Computed values

## fourth transition state in the aqueous cleavage of the Sn-O bond of Sn(CH3)(OH)2-OSn(OH)2CH3 (a cluster model of a tin-oxo resist) by HF2⁻ with NH4⁺, 3 further explicit waters, etchant at 1 mol/L, its parts already together, a path on which the metal first binds the new group; at this point: Sn-O breaks
ωB97M-V/SMD//B3LYP-D4 results
Wiberg bond index of the Sn–O bond to the leaving group: 0.04
IAO net charge q(Sn) of the central atom: 1.89 e
net atomic charge of the leaving O from IAO population analysis: -0.90 e

## ZnF$_2$(110) facet, reaction Zn* + 2 F* + 2 H2(g) → Zn vacancy + ZnH2(g) + 2 HF(g) at a top Zn atom (originally bonded to 5 F), 1.65 nm² cell
rev-vdW-DF2//r2SCAN+rVV10 results
remark: r2SCAN+rVV10 missed its lab check on which materials etch
ΔE$_{rxn}$ per atom removed (overall reaction): 4.08 eV

## amorphous SiO$_2$ structure of typical density obtained via bond-switching moves, one H2O molecule, at one cell's bottleneck, centred 2.47 Å from the nearest atom of the undisturbed glass, closest contact H to O 1.75 Å
r2SCAN+rVV10 results
remark: not checked against measurements; the glass is a bond-switching model; a lower path may be missing
bottleneck energy of the easiest permeation path through the glass, relative to the permeant in vacuum: -0.10 eV
overall diffusion barrier along the optimal minimum-energy path (MEP) through the glass, referenced to the lowest-energy site: 0.45 eV
zero-point energy correction to the permeation barrier: 0.09 eV

## wurtzite GaN, lithium substitutional on gallium, charge -2, atom: N with 3 Ga at 1.88 to 1.89 Å and 1 Li at 2.03 Å, 2.0 Å from the defect
DFT (r2SCAN) results
N Bader charge q (ground state): -1.65 e
N Bader charge variation ΔQ with respect to the perfect lattice: -0.04 e

## adsorbed CH$_3$CCHC(CH$_3$)O on Al-terminated RuAl(100)
r2SCAN+rVV10//rev-vdW-DF2 results
remark: the same calculation in rev-vdW-DF2 missed its lab check
formation energy E$_f$ with respect to gaseous CH$_4$, H$_2$O and H$_2$: 4.68 eV

## Ru(CH$_2$CHCHCH)(CO)$_3$* on Ru(0001)
r2SCAN+rVV10//rev-vdW-DF2 results
remark: the same calculation in rev-vdW-DF2 missed its lab check
formation energy (reference phases: Ru(s), CH$_4$(g), H$_2$O(g), H$_2$(g)): 7.02 eV

## the gas-phase dissociative ionization e⁻ + CMe2 → CMe + CH3⁺ + 2 e⁻
PBE0-D3(BJ)//ωB97X-D3(BJ) results
remark: not checked against measurements; a ground state's spin is unsure
thermodynamic threshold energy at 0 K: 13.49 eV

## homogeneous gas-phase silylation step ScCl$_3$ + SiH$_2$Cl$_2$ → Sc(SiHCl$_2$)Cl$_2$ + HCl
ωB97X-D3(BJ) results
d(Sc–Si) of the new bond in the first product: 2.62 Å
Mayer bond order of the new Sc-Si bond in the first product: 0.72
Hirshfeld charge q(Sc) in the first product: 0.49 e
distance between the newly bonded H and Cl atoms in the second product: 1.28 Å
Mayer bond index for the H-Cl bond formed in the second product: 0.99

## gas-phase electron-impact dissociative ionization LaBr$_2$(NH$_2$) + e⁻ → NH$_2$⁺ + LaBr$_2$ + 2e⁻
r2SCAN-D4//ωB97X-D3(BJ) results
remark: not checked against measurements
thermodynamic threshold energy at 0 K: 15.13 eV

## Sb_6 on β-Mo$_2$N-structured tetragonal W$_2$N(001), bare surface, lowest form found, unreacted with the surface
DFT (PBEsol) results
remark: the same calculation in r2SCAN+rVV10 missed its lab check; the surface is metastable, as it has a lower form
E$_b$ = [n E$_{adatom}$/slab − E$_{cluster}$/slab − (n − 1) E$_{slab}$]/n: -0.55 eV
detachment energy of one atom to an isolated adatom: -0.39 eV
average energy per atom needed to remove all atoms of the cluster from the surface to vacuum as free atoms: 4.69 eV
ΔE of fission into supported clusters of size 4 and 2: 1.61 eV
ΔE of fission into supported clusters of size 3 and 3: 1.55 eV

## AlF* on Mo(321), 1.11 nm² cell
rev-vdW-DF2 results
work function at a coverage of 12.6 per nm²: 4.83 eV
average net Bader charge on each adsorbate at 12.6 nm^-2: 0.35 e
work function at a coverage of 14.4 per nm²: 4.99 eV
average net Bader charge on each adsorbate at 14.4 nm^-2: 0.40 e
work function at a coverage of 16.2 per nm²: 5.03 eV
average net Bader charge on each adsorbate at 16.2 nm^-2: 0.47 e

## FeO⁺ + OH dissociation channel of isolated FeO(OH)⁺
ωB97M-V//ωB97X-D3(BJ) results
remark: not checked against measurements; the double hybrid and the other functionals disagree
D(0 K): 2.67 eV